Simulation summary

Q: What does rev-vdW-DF2 give for the band of the O-H stretch of weakly hydrogen-bonded OH bonded to Si (the lower in wavenumber of 2 such; 2 modes per cell) at the reacting site before the step O-H* + SiMe2(NMe2)2 → O-SiMe(NMe2)2* + CH4 on α-cristobalite SiO₂(101) surface with 4.9 single silanol groups per nm² (1.6 nm² cell) (remark: not checked against measurements)?
A: The infrared band strength per cell for out-of-plane polarisation is 33 km/mol.

Q: What does r²SCAN+rVV10 give for ZrO₂, tetragonal, S.G. P42/nmc, cation sites 3.12% Si and 3.12% Sn (stress-free, one quasi-random Zr30SiSnO64 cell)?
A: The average dynamical charge of Si, Born (transverse) is 3.81 e, the average dynamical charge of Zr, Born (transverse) is 5.42 e, the average dynamical charge of Sn, Born (transverse) is 4.43 e and the average dynamical charge of O, Born (transverse) is -2.67 e.

Q: What does rev-vdW-DF2 give for CHOH adsorbed on Ru(101̄5) precovered with 1.2 chd per nm² (1.69 nm² cell, chd: 1,3-cyclohexadiene) (remark: this method missed its lab check on clean surfaces)?
A: The formation energy w.r.t. CH₄(g) + H₂O(g) + H₂(g) is 0.81 eV.

Task: estimate the HSE06 on r²SCAN geometries result for a Ga atom (bonded to 5 O; 3.66 Å from the defect) at an O vacancy holding one H (charge -1; as H on metal; the missing O was bonded to 2 In and 1 Zn; nearest metals In at 1.5 Å, In at 1.8 Å, Zn at 2.1 Å, Ga at 3.3 Å and Zn at 3.5 Å) in low-density amorphous InGaZnO₄ (5.24 g/cm³) (remark: such values missed their lab check; a learned potential made the glass; it may ionize in a larger cell; metals trap two of the electrons, and in HSE06 such forms are almost never as stable as charge +1).
Answer: ⁷¹Ga quadrupolar coupling constant C_Q 14.3 MHz

Q: What does optB88-vdW//rev-vdW-DF2 give for N2O adsorbed on Rh(111) precovered with 1.3 hfac per nm² (1.57 nm² cell, hfac: hexafluoroacetylacetonate) (remark: the same calculation in rev-vdW-DF2 missed its lab check on clean surfaces)?
A: The surface binding energy of the adsorbate, Eb (negative if bound) is -0.57 eV.

Q: What does HSE06 on r²SCAN+rVV10 geometries give for Pca2₁ HfO₂ with 12.5% Ti on the cation sites ((111) film at -2% biaxial strain, one quasi-random Hf28Ti4O64 cell, uniform polarization reversal through the tetragonal structure) (remark: not checked against measurements; the tetragonal structure is distorted)?
A: The ΔEsw (switching barrier) is 34.1 meV per formula unit.

Q: What does optB88-vdW//rev-vdW-DF2 give for TaCl5 adsorbed on Si-terminated TaSi2(10-12) precovered with 6.5 I per nm² (1.53 nm² cell) (remark: the same calculation in rev-vdW-DF2 missed its lab check on clean surfaces; the surface itself rearranges; an adsorbed state may be short-lived; the search may have missed a lower arrangement of the layer; the clean surface was searched harder than the layer; it binds differently on the clean surface)?
A: The ΔE_ads relative to the clean surface (positive = weaker adsorption) is 0.96 eV.

Task: estimate the transition-state theory on r²SCAN+rVV10 result for one He atom in amorphous WO3 (at one cell's bottleneck, centred 3.44 Å from the nearest atom of the undisturbed glass, closest contact He to O 3.43 Å) (remark: not checked against measurements; a learned potential made the glass; its cells are open ones, with large voids; may be far too high, as there is hardly a barrier; the top is approximate, as no saddle converged; uncertain by an order of magnitude or more; a real film may be far more permeable).
Answer: common logarithm of that cell's permeation coefficient in mol/(m s Pa) for a dilute gas at 25 °C -11.7, common logarithm of that cell's permeation coefficient in mol/(m s Pa) for a dilute gas at 200 °C -11.7 and common logarithm of that cell's permeation coefficient in mol/(m s Pa) for a dilute gas at 400 °C -11.6

Task: estimate the binary-encounter-Bethe (BEB) theory on G0W0 levels//ωB97X-D3(BJ) result for gaseous Nb(NtBu)Cl3 (name: (tert-butylimido)trichloroniobium) (remark: not checked against measurements).
Answer: peak electron-impact total ionization cross section (TICS) 28.0 Å² and electron energy at the peak of the ionisation cross section 72 eV

Task: estimate the PBEsol on HSE06 geometries result for Si on C's site (charge +2; 2.6 Å into the 4H-SiC from the interface; nearest its centre are Si at 0.0 Å, C at 1.9 Å and C at 1.9 Å) in a stack of SiO₂ layer on the 4H-SiC(112̄0) surface (remark: atoms' shifts narrowly missed their lab check; one small model of the interface; includes a wider rearrangement of the stack; atoms move off their sites).
Answer: mean defect-induced chemical shift of the silicon 2p binding energy (initial state, 2 atoms, lower-valued of 2 environments at 3.0 Å from the defect centre) 0.71 eV, defect-induced Si 2p BE shift without final-state effects (one atom 3.0 Å from the defect center, higher signed value of the 2 site types there) 2.63 eV, defect-induced ΔEB(Si 2p) (initial state, one atom 3.1 Å from the defect center, 3rd highest of 3 distinct values there) 0.58 eV, initial-state Si 2p core-electron binding energy shift (ΔCEBE) induced by the defect on one atom lying 3.1 Å from its centre, the 2nd of 3 classes at that radius from highest to lowest value 0.64 eV, initial-state Si 2p BE shift due to the defect for the atom with the highest of 3 distinct values 3.1 Å from its center 1.06 eV and initial-state contribution to the defect-induced Si 2p binding-energy shift of an atom 3.2 Å from the defect's center 1.51 eV

Task: estimate the r2SCAN meta-GGA result for a complex of interstitial O and interstitial O in ferroelectric orthorhombic HfO₂ (charge -4, at a 3-fold site of O, C1 symmetry, atom: the defect's O with the longer distance to its nearest Hf, with 3 Hf and 4 O as neighbours).
Answer: highest local vibrational mode (LVM) frequency with only this atom allowed to move 712 1/cm, second-highest vibrational wavenumber from the single-atom partial Hessian (all other atoms frozen) 530 1/cm and lowest vibrational wavenumber from the single-atom partial Hessian (all other atoms frozen) 365 1/cm

Q: What does r²SCAN+rVV10//rev-vdW-DF2 give for the reaction CNH* → NH* + C* on Al/Cu-terminated θ-CuAl2(101) (remark: not checked against measurements; the surface itself rearranges)?
A: The energy change of the surface reaction, each species adsorbed on its own is -0.72 eV.

Q: What does binary-encounter-Bethe (BEB) theory on Hartree-Fock orbitals with an ωB97M-V threshold give for gaseous Si(NH2)(NMe2)2 (name: amidobis(dimethylamido)silicon) (remark: this method missed its lab check)?
A: The peak electron-impact total ionization cross section (TICS) is 21.3 Å².

Q: What does rev-vdW-DF2 give for Ni on one Si site 5.4 Å below the Si-terminated C49-TiSi₂(021) surface (axes a < c < b) (remark: this method missed its lab check on pure metals; the real surface would probably be partly covered by its own adatoms; not fully relaxed)?
A: The energy change on replacing one Si with Ni (solid Si and ferromagnetic solid Ni reservoirs) is 0.55 eV.

Task: estimate the r2SCAN meta-GGA result for Si on La's site next to a vacancy of O in hexagonal La2O3 (P-3m1) (charge +1, on the O site with 4 La at 2.37 to 2.45 Å).
Answer: Bader partial charge q on one oxygen atom lying 2.1 Å from the defect center -1.53 e, average Bader charge of 2 O atoms 2.5 Å from the defect center -1.55 e, Bader partial charge q on one lanthanum atom lying 2.8 Å from the defect center 2.06 e, average Bader charge of 2 La atoms 3.1 Å from the defect center 2.06 e, average Bader charge of 4 O atoms 3.3 Å from the defect center -1.39 e and Bader partial charge q on one oxygen atom lying 3.8 Å from the defect center -1.44 e

Q: What does PBEsol on r²SCAN geometries give for substitutional Pt on the Nb site in NbAl₃ (I4/mmm, no. 139) (rich limits set by the pure elements or spontaneous vacancies, ignoring other compounds) (remark: not checked against measurements)?
A: The solution energy of Pt under Nb-rich conditions, relative to bulk Pt is 0.33 eV and the solution energy of Pt under Al-rich conditions, relative to bulk Pt is -1.36 eV.

Q: What does r²SCAN+rVV10 give for a single Re_ad on Mo(110) + 0.5 ML O (2×1 adlayer in 3-fold hollows) (including any reaction with the surface) (remark: this method missed its lab check; it reacts with the surface, and a lower structure may well be missing)?
A: The E_bind vs. free atom (> 0 if bound) is 4.76 eV.

Q: What does r2SCAN meta-GGA give for a Ga atom (bonded to 5 O; 3.22 Å from the defect) at an O vacancy holding one H (charge +1; as H on metal; the missing O was bonded to 2 Ga and 1 Zn; nearest metals Ga at 1.7 Å, Zn at 2.0 Å, Ga at 2.5 Å, Ga at 2.8 Å and Ga at 3.2 Å) in a-GaZnO (Ga:Zn = 5:1) (remark: not checked against measurements; a learned potential made the glass; without the cell's charged background, about 0.2 eV higher per unit of positive charge; with the core hole its sign may differ)?
A: The Ga 1s BE shift (initial state only) vs. mean Ga BE of the defect-free film is -0.24 eV and the ΔEB(Ga 1s, initial state) with respect to the same site in the defect-free cell is 0.06 eV.

Task: estimate the rev-vdW-DF2 result for C2 on Al/Co-terminated CoAl(110) at an initial Al adatom coverage of 14.3 × 10¹⁴ cm⁻² (0.91 nm² cell) (remark: an adsorbed state may be short-lived).
Answer: closest C(ads)–Al(surf) contact 1.99 Å and intra-adsorbate C–C bond length 1.27 Å

Task: estimate the r2SCAN meta-GGA result for a Si dangling bond (backed by three N) with added H near the interface of Si3N4 on GaN(1-100) (4.5 Å into the amorphous Si3N4 from interface 1) (remark: one site in one model; a lower structure may be missing; not checked against measurements).
Answer: binding energy of H referenced to interstitial H (4.6 Å into the amorphous Si₃N₄), Fermi energy at the VBM of GaN, positive = bound -2.85 eV, E_bind(H) referenced to H interstitial 4.6 Å deep in a-Si₃N₄, EF = (EV + EC)/2 of GaN, positive for binding -1.14 eV and binding energy of H referenced to interstitial H (4.6 Å into the amorphous Si₃N₄), Fermi energy at the CBM of GaN, positive = bound 1.23 eV

Q: What does RPBE//r²SCAN+rVV10 give for the reaction Hf(TMEDA)* + 4 F* → Hf vacancy + HfF4(TMEDA)(g) (TMEDA = tetramethylethylenediamine) at a top Hf atom (originally bonded to 6 F) on amorphous HfOF2 (1.39 nm² cell) (remark: not checked against measurements; one site of one small amorphous model)?
A: The energy cost of releasing the etch product from the surface into the gas phase is 0.11 eV.

Task: estimate the LDA on rescaled PBEsol geometries result for the (11 9 1̄) face of Ir (Fm3̄m, no. 225) (unreconstructed, vicinal to (110)) (remark: not checked against measurements).
Answer: E_surf 3.55 J/m²

Q: What does r²SCAN-D4/SMD//B3LYP-D4 give for the Nb-N bond-breaking reaction in wet etching of an oxidized niobium nitride surface (modeled as the cluster NbO(OH)₂-NHNbO(OH)₂) by aqueous HF (3 further explicit waters, etchant at 1 mol/L, a path on which the metal first binds the new group) (remark: this method missed its lab check; the metal has fewer neighbors than in many solids, so may react far more easily than its film; the metal may hold too few waters; ωB97M-V's barriers on metals are below measured ones; forms with a further bridge, which can be much lower, were left out)?
A: The Gibbs free energy barrier at 25 °C (largest rise from the reactants or any preceding minimum) is 27.8 kJ mol⁻¹ and the log10 of the Eyring rate constant per bond (s⁻¹) at 25 °C and 1 M etchant is 7.9.

Q: What does r2SCAN meta-GGA give for N on O's site next to Sn on In's site in bixbyite In2O3 (Ia-3) (charge +1, C1 symmetry, local vibrational mode: the only one) (remark: its lab check passed, but had no case like this; may lie within the host's longitudinal optical band)?
A: The isotopic shift in harmonic frequency on replacing the defect's ¹⁴N with ¹⁵N is -11.1 1/cm and the Δω_harm (¹⁶O → ¹⁸O at a nearby O site) is -5.0 1/cm.

Task: estimate the r²SCAN+rVV10 result for two MoSSe layers sliding from AbA BcB to AbA CaC stacking, the top one S-Mo-Se and the bottom one Se-Mo-S from below (under a vertical pressure of 8 GPa, sites lettered from the bottom, anions in capitals) (remark: not checked against measurements).
Answer: ideal interlayer shear strength 1694 MPa, monolayer 2D elastic constant C11 132.2 N/m and monolayer 2D elastic constant C12 31.5 N/m

Q: What does HSE06 hybrid DFT give for Si on As's site next to a vacancy of As in zinc-blende GaAs (F-43m) (net spin 1 μB at charge -1 and 0 μB at charge -2, in a metastable form at charge -1) (remark: one charge is never the lowest (negative U); the pair isn't bound at some charges; one vibration describes it poorly; such barriers missed their lab check, and real ones can be far lower)?
A: The classical electron capture barrier at charge -1 from the configuration coordinate diagram is 0.02 eV, the Marcus barrier for electron capture in charge state -1 is 0.01 eV and the Marcus-theory energy barrier to hole capture, initial charge -2 is 0.09 eV.

Q: What does DFT (PBEsol) give for La,Ta-codoped polar orthorhombic Hf₀.₅Zr₀.₅O₂ (Pca2₁) with 6.25% La and 6.25% Ta on the cation sites (clamped to the polar phase's (001) plane at +2% biaxial strain, in its own lowest orientation, one quasi-random Hf14Zr14La2Ta2O64 cell) (remark: not checked against measurements)?
A: The relative energy with respect to the ferroelectric Pca2_1 film is -9.8 meV per formula unit.

Task: estimate the r²SCAN+rVV10 result for a free-standing (101) slab of polar orthorhombic (Pca21) ZrO₂ with 8 cation layers (polar axis c, with 1 HF taken up on each face per 37 Å² cell) (remark: not checked against measurements; includes the effect of the field from its faces' net charge; it may have no barrier to the lower form; only metastable).
Answer: surface excess energy per unit area relative to the parent crystal and gaseous HF at 0 K, averaged over both sides 0.909 J/m², relative energy ΔE taking the bulk m-phase (P21/c) and isolated HF at 0 K as zero 297.8 meV per cation and E − E_min (E_min: lowest energy found for this film) 43 meV per cation

Q: What does rev-vdW-DF2 give for the band of the rock of CH3 bonded to N (the lower in wavenumber of 2 such; one mode per cell) at the reacting site after the step N-Hf(NH2)(NEtMe)2* + NH3 → N-Hf(NH2)2(NEtMe)* + HNEtMe (earlier: Hf(NEtMe)4 binds at N-H and loses NEtMe as HNEtMe, then NH3 replaces the grafted group's NEtMe with NH2, releasing HNEtMe) on β-Si₃N₄(0001) with surface densities of 6.0 nm⁻² for NH₂ and 6.0 nm⁻² for NH (1.5 nm² cell) (remark: such values missed their lab check in r2SCAN+rVV10; the product may have lower forms)?
A: The harm. freq. is 1077 1/cm.

Q: What does r²SCAN with a full core hole give for an O atom (neighbours Zn at 1.98 Å (which has 4 O), In at 2.08 Å (5 O), In at 2.15 Å (6 O)) in a-InZnO (In:Zn = 5:1) (defect-free, quenched sample 3, 1 eV broadening, energy scale calibrated to ZnO's measured peak) (remark: not checked against measurements; a learned potential made the glass)?
A: The maximum cross-section σ_max of the 1st of 3 O K-edge absorption peaks is 0.91 Mb, the O K-edge absorption cross section at the 2nd of 3 peaks is 0.73 Mb and the maximum cross-section of the 3rd of 3 peaks in the O K-edge absorption spectrum is 0.41 Mb.

Task: estimate the rev-vdW-DF2 result for decomposition of Ni(CH₂CHCH)* to Ni* + CH₂CHCH* on Al/Ni-terminated NiAl(110) pre-dosed with 6.4 Al(CH₃) per nm² (0.94 nm² cell) (remark: this method missed its lab check on clean surfaces' barriers; the layer rearranges into a higher form than its reference, and a lower one may exist; it binds differently on the clean surface).
Answer: transition-state destabilization relative to the clean surface, both energies referenced to the gas (positive = less stable) -0.05 eV

Q: What does DFT-LDA give for rutile-phase TiO₂ containing 2 La in place of Ti and 1 vacant O site per 8 formula units (lowest arrangement found, (101) film clamped to the lattice of MoO2, space group P1) (remark: not checked against measurements; the rutile cell is probably only metastable; the rutile cell is partly reconstructed; for one orientation of the dopants; the film keeps a shear from its dopants' order)?
A: The in-plane strain imposed via the basal lattice parameter (positive = tensile) is -2.96 % and the strain applied to the film plane via the c lattice parameter (tension positive) is -9.04 %.